Simulation summary

1. GaCdTiMg in Pmmm, on the lattice of MgTiZnGa: PET-OMat-S (machine-learned potential) bulk modulus K 122 GPa
2. ScSeS in P-1: r2SCAN bulk modulus K 54 GPa
3. AlIr₆Sc₅ in Immm: PET-OMat-S (machine-learned potential) bulk modulus K 170 GPa
4. C₆H₈N₃S₅Re in P1̄: rVV10 bulk modulus K 15 GPa
5. C15 W₂Hf in Fd3̄m: PET-MAD-S 1.6 (machine-learned potential) bulk modulus K 171 GPa
6. Tl2H4AsPO8 in C2: MACE-MPA-0 (machine-learned potential) bulk modulus K 19 GPa
7. RhMo₃ in Pm3̄n: PBEsol bulk modulus K 286 GPa
8. Cu₃Pt₂Co in Pmmm: HSE06 bulk modulus K 166 GPa
9. CuRhMg₅ in P4/mmm: PBEsol bulk modulus K 60 GPa
10. Pt₄NbSe₈Te₂ in P3m1: rVV10 bulk modulus K 47 GPa
11. FeAcNaH₆ in P3m1: PET-OMat-S (machine-learned potential) bulk modulus K 48 GPa
12. Al₄Co₅Ti in P4/mmm: SevenNet-l3i5 (machine-learned potential) bulk modulus K 169 GPa
13. ZrPo in P6₃/mmc: PBEsol bulk modulus K 87 GPa
14. AuAgIr₈ in P2/m: r2SCAN bulk modulus K 297 GPa
15. ordered Ti₂AlSn₂.₅Ge₀.₅ in Cm: PET-OMat-S (machine-learned potential) bulk modulus K 87 GPa
16. BiBaK in F4̄3m: CAM-B3LYP bulk modulus K 19 GPa
17. Al₂PtSr in P2₁/m, on the lattice of SrFeAl2: r2SCAN bulk modulus K 65 GPa
18. C₅P₄ in R3c: r²SCAN+D3(BJ) bulk modulus K 7 GPa
19. PbBaPCl in R3m: PET-MAD-S 1.6 (machine-learned potential) bulk modulus K 18 GPa
20. GaLuF₆ in R3̄: SevenNet-l3i5 (machine-learned potential) bulk modulus K 19 GPa
21. TaCu5 in C2/m: r2SCAN bulk modulus K 171 GPa
22. In₆YLu in P4/mmm: PET-OMAD-S (machine-learned potential) bulk modulus K 61 GPa
23. InZrSc₂ in P4/mmm: HSE06 bulk modulus K 76 GPa
24. Zn₃MgHg₂S₆ in Pm: PET-OMat-S (machine-learned potential) bulk modulus K 58 GPa
25. ordered Hf₀.₅Zr₀.₅TiFeRu in P4̄m2: r2SCAN bulk modulus K 198 GPa
26. CoVSi in F4̄3m: SevenNet-l3i5 (machine-learned potential) bulk modulus K 222 GPa
27. ordered Rb₀.₅NaLi₁.₅P in R3̄m: r2SCAN bulk modulus K 23 GPa
28. SrNiSeO6 in P312: PBEsol bulk modulus K 116 GPa
29. CaSbO₃ in C2/m: r2SCAN bulk modulus K 146 GPa
30. GaYCl₆ in R3̄: r2SCAN bulk modulus K 29 GPa
31. ordered HgS₀.₂₅Se₀.₅Te₀.₂₅ in R3m: Stillinger-Weber (force field) bulk modulus K 51 GPa
32. ordered TaPtAl₀.₅In₀.₅ in P4̄m2: r2SCAN bulk modulus K 182 GPa